Calculated properties

| Formula | Symmetry | Method | Result |
|---|---|---|---|
| AuRhRuNb | Pmmm, No. 47 | r2SCAN | main component V_zz of the EFG tensor at Au 3.20 ×10²¹ V/m²; asymmetry parameter of the electric field gradient at Au 0.66 |
| PtPdNiTa | I-4m2, No. 119 | r2SCAN | main component V_zz of the EFG tensor at Pt -1.27 ×10²¹ V/m²; asymmetry parameter of the electric field gradient at Pt 0.00 |
| La2Ni3Ir | R-3m | r2SCAN | main component V_zz of the EFG tensor at Ir -31.1 ×10²¹ V/m²; asymmetry parameter of the electric field gradient at Ir 0.00; size of the Ir NMR quadrupolar coupling C_Q 613 MHz; max. NQR freq. (Ir) 307 MHz |
| Ir2ZnBa3O9 | P63/mmc, No. 194 | r2SCAN | main component V_zz of the EFG tensor at Ir 20.6 ×10²¹ V/m²; asymmetry parameter of the electric field gradient at Ir 0.02 |
| Au4Ag2CaGe | R-3m, No. 166 | r2SCAN | main component V_zz of the EFG tensor at Ag -0.31 ×10²¹ V/m² |
| Ga4AuPd3 | R3, No. 146 | r2SCAN | main component V_zz of the EFG tensor at Au 1.06 ×10²¹ V/m²; asymmetry parameter of the electric field gradient at Au 0.00 |
| PtMgCa | Pnma, No. 62 | r2SCAN | main component V_zz of the EFG tensor at Pt -10.6 ×10²¹ V/m²; asymmetry parameter of the electric field gradient at Pt 0.54 |
| HgAs2 | P-3m1, No. 164 | r2SCAN+rVV10 | main component V_zz of the EFG tensor at Hg -0.38 ×10²¹ V/m²; asymmetry parameter of the electric field gradient at Hg 0.00; size of the Hg NMR quadrupolar coupling C_Q 3.51 MHz; max. NQR freq. (Hg) 1.76 MHz |
| CsAuPaTe3 | Cmcm | r2SCAN+rVV10 | main component V_zz of the EFG tensor at Au -4.53 ×10²¹ V/m²; asymmetry parameter of the electric field gradient at Au 0.18 |
| FeAuAl2 | P4/mmm | r2SCAN | main component V_zz of the EFG tensor at Au -10.9 ×10²¹ V/m²; asymmetry parameter of the electric field gradient at Au 0.00; size of the Au NMR quadrupolar coupling C_Q 144 MHz; max. NQR freq. (Au) 72.2 MHz |
| Au2MgSr2 | P4/mbm, No. 127 | r2SCAN | main component V_zz of the EFG tensor at Au 16.3 ×10²¹ V/m²; asymmetry parameter of the electric field gradient at Au 0.51; size of the Au NMR quadrupolar coupling C_Q 215 MHz; max. NQR freq. (Au) 112 MHz |
| Ba2AuIn2 | Amm2 | r2SCAN | main component V_zz of the EFG tensor at Au 36.3 ×10²¹ V/m²; asymmetry parameter of the electric field gradient at Au 0.30; size of the Au NMR quadrupolar coupling C_Q 480 MHz; max. NQR freq. (Au) 244 MHz |